Relaxed structures from a DFT study of these cases:
- bulk polar (Pca21) Hf0.5Zr0.5O2; ordered alloy, stress-free
- bulk fcc Rh; stress-free
- a shorted capacitor of polar (Pca21) Hf0.5Zr0.5O2 (111) between Rh(111) electrodes; 6 cation planes thick, ordered alloy, fcc Rh strained to fit the film, abrupt single-domain model

They can include metastable forms, forms that only their symmetry keeps from distorting, and reference structures, such as a clean host or a free molecule. Many lattices were held, and may come from another functional. Learned potentials proposed many of the starting structures, and made any amorphous part.

A periodic stack of film and electrode (12 Hf, 47 O, 35 Rh and 12 Zr atoms), relaxed in r2SCAN+rVV10 with its third lattice vector free:
106
Lattice="-3.4862 6.227 0 -7.2698 0 0 1.4769 -2.7332 28.7901" pbc="T T T"
Hf -8.98 3.177 0.086
O -3.478 1.969 0.461
O -8.832 5.261 0.675
O -7.007 3.035 0.837
O -0.538 0.326 1.655
O -4.615 3.696 1.9
O -3.286 0 2.028
O -1.874 3.189 2.172
O -5.464 1.142 2.63
Hf -3.533 2.006 2.697
Zr -7.259 2.096 2.795
Zr -8.642 5.268 2.858
Hf -5.14 5.326 2.997
O -6.943 4.095 3.411
O -1.703 1.207 3.72
O -3.18 5.065 3.792
O -4.08 2.492 4.569
O -4.574 -0.395 4.84
O -6.797 2.102 4.961
O -5.329 5.307 5.113
O -8.94 3.272 5.6
Hf -7.002 4.129 5.634
Zr -3.481 4.196 5.744
Zr -1.384 1.15 5.834
Hf -5.142 1.224 5.943
O -6.922 -0.016 6.356
O -3.196 0.986 6.74
O -5.215 3.314 6.667
O -7.571 4.627 7.512
O -8.048 1.73 7.802
O -3.02 4.216 7.912
O -5.33 1.199 8.069
O -5.16 5.406 8.501
Hf -7.003 0.016 8.585
Zr -3.487 0.085 8.7
Zr -4.873 3.278 8.778
Hf -8.628 3.353 8.882
O -3.136 2.101 9.303
O -5.223 -0.795 9.626
O -6.681 3.126 9.699
O -0.322 0.528 10.459
O -4.24 3.893 10.699
O -3.016 0.077 10.856
O -8.806 3.328 11.02
O -5.162 1.286 11.453
Hf -3.218 2.138 11.498
Zr -6.99 2.191 11.631
Zr -4.859 -0.845 11.736
Hf -1.34 -0.77 11.865
O -6.58 4.208 12.293
O -1.483 1.331 12.582
O -6.662 -0.91 12.669
O -3.905 2.802 13.255
O -4.147 -0.201 13.655
O -6.573 2.176 13.775
O -1.516 -0.74 14.032
O -8.598 3.522 14.345
Hf -6.707 4.265 14.47
Zr -3.212 4.258 14.628
Zr -1.043 1.277 14.681
Hf -4.866 1.363 14.676
O -6.505 0.103 15.228
O -2.941 1.693 15.33
O -5.029 3.38 15.382
Rh -5.861 0.459 17.236
Rh -3.802 -1.291 17.285
Rh -3.166 1.397 17.334
Rh -7.856 2.312 17.343
Rh -1.173 -0.379 17.393
Rh -5.249 3.2 17.373
Rh -2.601 4.076 17.423
Rh -4.294 0.231 19.428
Rh -2.26 -1.557 19.494
Rh -6.895 -0.667 19.54
Rh -1.647 1.122 19.517
Rh -6.305 1.989 19.465
Rh -3.694 2.877 19.493
Rh -8.324 3.8 19.55
Rh -4.759 1.72 21.635
Rh -0.692 -1.842 21.672
Rh -5.352 -0.956 21.683
Rh -2.72 -0.051 21.663
Rh -7.373 0.832 21.682
Rh -2.134 2.597 21.696
Rh -6.781 3.498 21.664
Rh -3.777 -1.22 23.776
Rh -1.141 -0.315 23.847
Rh -5.854 0.533 23.835
Rh -3.2 1.448 23.834
Rh -5.238 3.204 23.819
Rh 0.865 -2.138 23.885
Rh -7.851 2.353 23.893
Rh -2.225 -1.522 25.923
Rh -4.267 0.283 25.913
Rh -4.749 -2.338 26.023
Rh -6.883 -0.639 26.001
Rh -1.666 1.171 26.008
Rh -3.755 2.868 26.042
Rh -6.313 2.026 26.08
O 0.307 -1.233 27.967
O -4.22 -1.611 28.091
O -1.866 1.401 28.07
O -4.044 2.523 28.355
Zr -2.311 -2.674 28.556
Hf -2.042 3.394 28.568
Zr -3.733 0.397 28.66
